When an In atom (bonded to 5 O; 3.91 Å from the defect) at interstitial H (charge -1; as a hydroxyl; nearest metals In at 2.6 Å, In at 2.6 Å, In at 2.8 Å, In at 2.9 Å and In at 3.0 Å) in amorphous In2O3 is calculated with r²SCAN (remark: such values missed their lab check, which had only other elements; a learned potential made the glass; it may ionize in a larger cell; metals trap two of the electrons, and in HSE06 such forms are almost never as stable as charge +1; includes a lasting rearrangement of the glass), the C_Q (e²qQ/h) of ¹¹⁵In is -217 MHz and the η_Q is 0.18.
When an In atom (with a share of the trapped electrons; neighbours O at 2.17, 2.22 and 2.27 Å; nearest metal Zn at 2.80 Å; 4.38 Å from the defect) at interstitial H (charge -1; as a hydroxyl; nearest metals Zn at 2.4 Å, Zn at 2.4 Å, Zn at 2.6 Å, Zn at 2.8 Å and Zn at 2.9 Å) in amorphous In-Zn oxide (In:Zn = 1:5) is calculated with r²SCAN (remark: such values missed their lab check, which had only other elements; a learned potential made the glass; it may ionize in a larger cell; metals trap two of the electrons, and in HSE06 such forms are almost never as stable as charge +1; includes a lasting rearrangement of the glass), the C_Q (e²qQ/h) of ¹¹⁵In is -322 MHz and the η_Q is 0.39.
When an In atom (with a share of the trapped electrons; neighbours O at 2.07, 2.18 and 2.38 Å; nearest metal Ga at 2.81 Å; 4.03 Å from the defect) at an O vacancy holding one H (charge -1; as H on metal; the missing O was bonded to 3 In and 1 Zn; nearest metals In at 2.1 Å, Zn at 2.3 Å, In at 2.5 Å, In at 2.8 Å and Ga at 3.0 Å) in amorphous InGaZnO₄ is calculated with HSE06 on r2SCAN geometries (remark: such values missed their lab check, which had only other elements; a learned potential made the glass; it may ionize in a larger cell; metals trap two of the electrons, and in HSE06 such forms are almost never as stable as charge +1; includes a lasting rearrangement of the glass), the C_Q (e²qQ/h) of ¹¹⁵In is -461 MHz and the η_Q is 0.45.
When an In atom (bonded to 5 O at 2.00 to 2.24 Å) in amorphous In-Zn oxide (In:Zn = 5:1) (defect-free, quenched sample 2) is calculated with r2SCAN with semicore states (remark: such values missed their lab check, which had only other elements; a learned potential made the glass), the C_Q (e²qQ/h) of ¹¹⁵In is -223 MHz.
We ran HSE06 on r2SCAN geometries on an In atom (bonded to 5 O; 2.01 Å from the defect) at an O vacancy (charge +2; the missing O was bonded to 4 In; nearest metals In at 2.0 Å, In at 2.2 Å, In at 2.5 Å, Ga at 3.2 Å and In at 3.5 Å) in a-In-Ga-O (cation ratio In:Ga = 1:2) (remark: such values missed their lab check, which had only other elements; a learned potential made the glass; includes a lasting rearrangement of the glass) and found that its C_Q (e²qQ/h) of ¹¹⁵In is -185 MHz.
When an In atom (bonded to 5 O; 2.85 Å from the defect) at interstitial H (charge +1; as a hydroxyl; nearest metals Zn at 2.4 Å, Zn at 2.5 Å, Zn at 2.6 Å, In at 2.7 Å and Zn at 2.8 Å) in a-In-Zn-O (cation ratio In:Zn = 1:3) is calculated with r²SCAN (remark: such values missed their lab check, which had only other elements; a learned potential made the glass; includes a lasting rearrangement of the glass), the C_Q (e²qQ/h) of ¹¹⁵In is -243 MHz and the η_Q is 0.33.
We ran r²SCAN on an In atom (bonded to 6 O at 2.14 to 2.24 Å) in a-In-Ga-O (cation ratio In:Ga = 3:1) (quenched, defect-free, sample ID 4) (remark: such values missed their lab check, which had only other elements; a learned potential made the glass) and found that its C_Q (e²qQ/h) of ¹¹⁵In is -102 MHz and its η_Q is 0.85.
When an In atom (bonded to 6 O; 3.35 Å from the defect) at interstitial H (charge +1; as a hydroxyl; nearest metals In at 2.6 Å, In at 2.6 Å, Ga at 2.7 Å, In at 3.1 Å and Zn at 3.2 Å) in amorphous 10:1:1 indium-gallium-zinc oxide is calculated with LAK on r2SCAN geometries (remark: such values missed their lab check, which had only other elements; a learned potential made the glass), the C_Q (e²qQ/h) of ¹¹⁵In is 160 MHz.